Simulation summary

Task: estimate the GGA-PBEsol result for MgNi₂Pd₉Te₂ (#123).
Answer: density 10.05 g/cm³, energy above competing phases 72 meV/atom and states at Fermi level 1.04 per eV per atom

Q: What does r2SCAN+rVV10 give for Pr₂Cd₃Sb₄ (#186)?
A: The density is 6.55 g/cm³, the energy above competing phases is 23 meV/atom and the states at Fermi level is 0.14 per eV per atom.

Task: estimate the G0W0@r2SCAN result for VB₂O₄ (#4) (start: r²SCAN).
Answer: band gap by G0W0 from r2SCAN 4.75 eV, least direct gap within one spin by G0W0 from r2SCAN 4.75 eV, splitting of the conduction edge between the spins by G0W0 from r2SCAN 0.00 eV and splitting of the valence edge between the spins by G0W0 from r2SCAN 0.00 eV

Q: What does PBEsol+DMFT at 600 K give for CaTi₂VN₄ (#13) (double counting: following, kelvin: 600)?
A: The magnetic ions' share of the states at the poorer edge of the gap by DMFT, taken as 0 if there is no gap or a wide band sets it is 0.00 %.

Q: What does r²SCAN give for Co8Ge (I4/mmm)?
A: The calculated band gap is 0.00 eV.

Q: What does r²SCAN give for MgPdCu (Pnma)?
A: The volume is 14.5 Å³ per atom.

Task: estimate the HSE result for BaFe2O3 (I41/amd).
Answer: calculated least direct gap 2.05 eV

Task: estimate the r²SCAN result for the (31-1) surface of W2Al4Si (C2/m).
Answer: surface energy 1.94 J/m²

Task: estimate the r²SCAN result for Zn₃MoO₅ (#143).
Answer: density 5.72 g/cm³, energy above competing phases 67 meV/atom and cohesive energy 4.44 eV/atom

Q: What does HSE give for Sr₂RuH₆ (#225)?
A: The calculated least direct gap is 3.69 eV.

Q: What does r²SCAN give for the (0001) surface of LiLaSe₂ (#166) (remark: may be polar)?
A: The surface energy is 0.86 J/m².

Q: What does r2SCAN+U+rVV10 give for InVI3 (Pnma)?
A: The largest atomic moment is 2.71 μB, the magnetisation is 0.21 T and the lead of parallel spins over the best other order is 1 meV per magnetic atom.

Q: What does r²SCAN give for Hf₂Mn₃Co (#194)?
A: The shear modulus is 83 GPa and the Young's modulus is 203 GPa.

Q: What does r2SCAN+U give for Li2Mn(O2)3 (R-3)?
A: The formation energy is -1.19 eV per atom.

Task: estimate the derived from r2SCAN and from diffusion Monte Carlo on cohesion (with LDA's fixed nodes) result for AlBO₃ (#60).
Answer: cohesive energy per volume by diffusion Monte Carlo 0.815 eV/Å³

Task: estimate the r²SCAN result for the (101̄2) surface of NiAs-type MnSb.
Answer: work function 4.39 eV